## Ti2CS in P63/mmc
r2SCAN results
ΔEf: -1.4 eV/atom

## H6O2SnCl6 in P321, #150
r²SCAN+rVV10 results
ΔEf: -1.0 eV/atom

## LiBePdBr5 in Cm
r²SCAN+rVV10 results
ΔEf: -1.0 eV/atom

## WAsSe in Amm2, #38
r2SCAN results
ΔEf: -0.2 eV/atom

## platinum monoboride in P63/mmc, #194
r2SCAN results
ΔEf: 0.1 eV/atom

## indium(I) iodide in Pm-3m, #221
r²SCAN+rVV10 results
ΔEf: -0.5 eV/atom
experimental value: InI (Cmcm): formation enthalpy = -116 kJ/mol (298 K)

## silica in Fd-3m, #227
r2SCAN results
ΔEf: -3.0 eV/atom
experimental value: formation enthalpy = -216.1 kcal/mol, or -3.124 eV/atom (β-cristobalite, 298 K)

## half-Heusler IrTiSb in F-43m, #216
r²SCAN+rVV10 results
ΔEf: -0.9 eV/atom

## BeLaSi in P63/mmc, #194
PBE results
ΔEf: -0.6 eV/atom

## LiSrBi in P63/mmc
r²SCAN+rVV10 results
ΔEf: -1.0 eV/atom

## francium hydride in Pm-3m, #221
r²SCAN+rVV10 results
ΔEf: -0.2 eV/atom

## Tl2HgSr in P4/mmm, #123
PBEsol results
ΔEf: -0.3 eV/atom